Calculated properties

reduced-density amorphous InGaZnO4 (ρ = 5.53 g cm⁻³), O atom (neighbours Zn at 1.91 Å (which has 4 O), Ga at 1.94 Å (5 O), In at 2.06 Å (5 O)), quenched sample no. 1, free of defects, convolved with a 1 eV broadening function, energies calibrated on the observed peak of ZnO by LAK with a full core hole on r2SCAN geometries (remark: not checked against measurements; a learned potential made the glass) -> maximum cross-section σ_max of the 1st of 5 O K-edge absorption peaks 0.81 Mb, O K-edge XAS peak cross-section (peak 2 of 5) 0.92 Mb, σ_peak (O K-edge XAS, peak 3 of 5) 0.53 Mb, peak absorption cross section σ_peak at the oxygen K edge (4th peak out of 5) 0.38 Mb, peak absorption cross section σ_peak at the oxygen K edge (5th peak out of 5) 0.42 Mb
amorphous SiO2, one N2 molecule by r2SCAN on r2SCAN+rVV10 geometries (remark: not checked against measurements; a learned potential made the glass) -> median lowest-site insertion energy E_ins (5 cells, free-gas reference, negative = bound) -0.07 eV